Calculations on La6CrO12 (lanthanum chromium oxide) [R-3] with HSE06 with spin–orbit coupling (remark: The holes are so heavy that they may hop rather than move in bands, which the calculation assumes) yield an electrical conductivity per relaxation time σ/τ of the undoped material at 900 K of 3.2e-05 ×10¹⁸ per Ω m s.

Calculations on Br3 Nb1 O1 [P-421m] with r2SCAN+rVV10 and r2SCAN yield a polaron-renormalised hole mass of 6.7 m_0.

With r2SCAN with spin–orbit coupling, we obtain for GdCl3 [P63/m] a MAE density of -0.082 MJ/m³ and a magnetocrystalline anisotropy (MCA) of -0.050 meV per magnetic atom.

With r²SCAN, we obtain for BaIrAgGa2 [P4/mmm] an electric field gradient Vzz at Ir of -1.25 ×10²¹ V/m² and an Ir quadrupolar asymmetry parameter ηQ of 0.00.

Calculations on intermetallic Ni2Pd3 [C2/c] with r²SCAN yield an average Bader volume of Ni of 11.1 Å^3 and an average Bader volume of Pd of 15.0 Å^3.

Calculations on K4UO5 (potassium uranium oxide) [P-1] with r2SCAN with spin–orbit coupling (remark: The holes are so heavy that they may hop rather than move in bands, which the calculation assumes) yield a S (undoped, τ ∝ 1/DOS, 900 K) of 1211 uV/K.

With r²SCAN, we obtain for Sc4RhIr [C2/c] an electric field gradient Vzz at Ir of 13.6 ×10²¹ V/m², an Ir quadrupolar asymmetry parameter ηQ of 0.57, a magnitude of e²qQ/h at the Ir site of 268 MHz and a position of the highest-frequency peak in the iridium NQR spectrum of 141 MHz.

Calculations on NaO2 (sodium oxide) [Pbca] with r²SCAN yield a net magnetic moment μ of 0.3 μB per atom.